When the reaction Si-OH + H2O → Si-OH + H2O of one molecule with one Si-OH bond in amorphous SiO2 with one OH group per six Si atoms (Si36O75H6 model) (averaged over 3 representative bonds) is calculated with PBE0-D3(BJ) on r²SCAN+rVV10 geometries (remark: the same calculation in r2SCAN+rVV10 missed its lab check on reaction energies; the glass is a bond-switching model; an exchange, so it measures only a rearrangement of the glass), the reaction energy (from the free gas and the empty glass, with the by-product removed to the gas, negative if favourable) is -0.01 eV.

When the reaction N2H4* + Cl* → NH2NH* + HCl* on the Cu(111) surface is calculated with rev-vdW-DF2 (remark: not checked against measurements), the reaction energy (each species adsorbed separately) is 1.19 eV.

We ran r²SCAN+rVV10 on the reaction Ge (second layer) + Si (top layer) → Ge (top layer) + Si (second layer) (direct exchange between the top two layers; the two bonded atoms swap places directly, with no adatom or vacancy to help) on H-covered Si(001)-2×1, strained by −1.5% in its plane (2.29 nm² cell) (remark: not checked against measurements) and found that its reaction energy is 0.10 eV.

When the reaction O-H* + MoO2Cl2 → O-MoO2Cl* + HCl at a full inhibitor layer of acetic acid (bound by AcOH + OH* → C2H3O2* + H2O; 3.9 per nm²), less one molecule per cell, on amorphous Ta2O5 with 4.7 OH per nm² (1.27 nm² cell) is calculated with r²SCAN+rVV10 (remark: not checked against measurements; one patch of a glass that a learned potential made; other bonds change too; the slab has a lower form), the reaction energy (from the separated reactants to the adsorbed products) is -1.07 eV and the reaction energy (from the separated reactants to the separated products) is -0.68 eV.

When the reaction O-H* + Hf(NEt2)4 → O-Hf(NEt2)3* + HNEt2 (first ligand exchange) on α-cristobalite SiO2(101) surface with a single-silanol density of 4.9 nm⁻² (1.63 nm² simulation cell) is calculated with r²SCAN+rVV10 (remark: not checked against measurements; other bonds change too), the reaction energy (from the separated reactants to the separated products) is -2.78 eV.

When the reaction Ta(NH3)I3* → TaI3* + NH3* on N-terminated ε-TaN(10-11) is calculated with r²SCAN+rVV10//rev-vdW-DF2 (remark: this method puts whole depositions too far uphill), the reaction energy (each species adsorbed separately) is -0.73 eV.

We ran rev-vdW-DF2 on CH3C(O)CC(CH3)O(ads) → CH3CCC(CH3)O(ads) + O(ads) on Al-terminated RuAl(100) (remark: not checked against measurements) and found that its reaction energy (each species adsorbed separately) is 0.40 eV.

When the reaction O-H* + O-Hf(NMe2)3* → (O)2Hf(NMe2)2* + HNMe2 (later ligand exchange; following O-H* + Hf(NMe2)4 → O-Hf(NMe2)3* + HNMe2; the grafted Hf is bonded to two O of the surface) on hydroxylated monoclinic-phase HfO2 (-111), OH site density 2.3 per nm² terminal plus 2.3 per nm² bridging (1.31 nm² simulation cell) is calculated with HSE06-D3(BJ)//r²SCAN+rVV10 (remark: not checked against measurements), the reaction energy (to the separated products) is 1.84 eV, the reaction energy (to the separated products, at the best site found) is 1.18 eV, the reaction energy (to the adsorbed products, before desorption) is 0.74 eV and the desorption energy of the gaseous product is 1.10 eV.

We ran RPBE//rev-vdW-DF2 on the dissociation of adsorbed CHNH into adsorbed CNH and H on the Al/Ir-terminated IrAl(110) surface (remark: not checked against measurements) and found that its reaction energy (each species adsorbed separately) is -0.45 eV.

We ran RPBE//rev-vdW-DF2 on the surface reaction Ta(CH3)2_ads → Ta(CH3)_ads + CH3_ads on TaSi2(10-12), Si termination (remark: this method puts whole depositions too far uphill) and found that its reaction energy (each species adsorbed separately) is -0.54 eV.

When the elementary step cyclo[CH(O)CH2CH2CHCHCH]* → cyclo[CH(O)CH2CHCHCHCH]* + H* on the Mo(110) surface is calculated with rev-vdW-DF2 (remark: not checked against measurements), the reaction energy (each species adsorbed separately) is -0.57 eV.

We ran r²SCAN+rVV10//rev-vdW-DF2 on the reaction Hf(NH)Br2* → Hf(HBr)NBr* on Hf/N-terminated HfN(100) (remark: this method puts whole depositions too far uphill; the program warned about an electronic state) and found that its reaction energy (each species adsorbed separately) is 3.12 eV.